Calculated properties

Calculations on monoclinic aluminium monoselenide (AlSe) (space group Cm) with MACE-MPA-0+D3(BJ) (machine-learned potential) yield an isotropic shear modulus μ (Hill approximation) of 20.96 GPa, an isotropic Young's modulus in the Voigt–Reuss–Hill (VRH) scheme of 53.22 GPa, a single-crystal elastic constant C11 of 92.02 GPa, a single-crystal elastic constant C12 of 32.72 GPa, a single-crystal elastic constant C13 of 16.55 GPa and a single-crystal elastic constant C33 of 51.29 GPa.
Calculations on the point defect Ni$_{Ru}$ in trigonal Ru$_{2}$CoAl$_{3}$ (space group P-3m1) (1 in every 12 substituted) with HSE06 yield a substitution energy E$_{sub}$ of -0.29 eV.
With r2SCAN+rVV10, we obtain for the (11-20) surface of CsFeGaF6 (space group P312) (8.1 Å film) a highest spin moment of any atom of 3.578 Bohr magnetons.
Calculations on Hf substituting for Sc in ScTa2Al4 (space group I4/mmm) (1 in 4) with PET-MAD-S 1.6 (machine-learned potential) yield a substitution energy E$_{sub}$ of 0.29 eV.
Calculations on In3Al2N2P3 (space group Imm2) with PBEsol yield an electron band mass of 0.09 mₑ.
Calculations on tetragonal TiTaIn$_{2}$ (space group P4/mmm) with r2SCAN yield an a-axis lattice constant of 2.942 Å, a lattice constant c of 8.851 Å, a ρ of 9.939 g/cc, a mean NN distance of 2.942 Å and a smallest interatomic separation of 2.942 Å.
Calculations on the point defect N$_{O}$ (site 2 of 3) in monoclinic RbTaP$_{2}$O$_{8}$ (space group C2/m) (1 in every 24 substituted) with r2SCAN yield a calculated largest eigenvalue gap in the neighborhood of the Fermi level of 1.498 eV and a calculated HOMO-LUMO gap of 1.498 eV.
With HSE06, we obtain for the point defect Ba$_{K}$ in monoclinic KIBr$_{6}$ (space group C2/m) (1 in every 4 substituted) (remark: doubtful: the run may have ended in a false, metastable or unconverged electronic or spin state) a calculated largest eigenvalue gap in the neighborhood of the Fermi level of 1.833 eV and a calculated HOMO-LUMO gap of 0.000 eV.
With vdW-DF3-opt1, we obtain for the point defect W$_{Na}$ (site 1 of 2) in C14 Laves phase Na$_{2}$Ba (space group P6$_{3}$/mmc) (1 in every 24 substituted) an electronic DOS in a window of about ±0.4 eV centered on the Fermi energy of 0.955 states/eV per atom.
Calculations on orthorhombic Nb$_{6}$Mo$_{5}$Pt (001) (space group Immm) (film 13.5 angstroms in thickness) with HSE06 yield a work function of 4.62 eV.
With HSE06, we obtain for the neutral point defect V$_{O}$ (site 3 of 8) in monoclinic ordered Mg$_{0.625}$Zn$_{0.375}$O (space group Pm) (32-atom supercell) a calculated largest eigenvalue gap in the neighborhood of the Fermi level of 2.760 eV and a calculated HOMO-LUMO gap of 2.760 eV.
Calculations on Sc substituting for Ti in corundum-type Ti2O3 (space group R-3c) (1 in 16) with PBEsol yield an electronic DOS in a window of about ±0.4 eV centered on the Fermi energy of 0.525 states/eV per atom.